Computed values

| formula | space group | system | functional | remark | quadrupolar coupling constant χ of oxygen-17 [MHz] | net spin within the atom's Voronoi cell [electrons] |
|---|---|---|---|---|---|---|
| m-HfO₂ | - | C_O–Fᵢ pair, charge 0, spin 1/2, on the O site with 3 Hf at a mean 2.08 Å, about C1 symmetry, nucleus: O with 4 Hf at 2.11 to 2.26 Å, 2.95 Å from the atom with the most spin | r²SCAN on HSE06 geometries | a lower, rearranged state exists | -0.92 | 0.023 |
| alpha-quartz SiO2 | P3221 | As on Si's site next to interstitial H, charge -1, spin 1/2, about C1 symmetry, nucleus: O with 1 Si at 1.60 Å and 1 As at 1.87 Å, 1.87 Å from the atom with the most spin | r²SCAN on HSE06 geometries | this charge is never the stable one | -6.24 | 0.037 |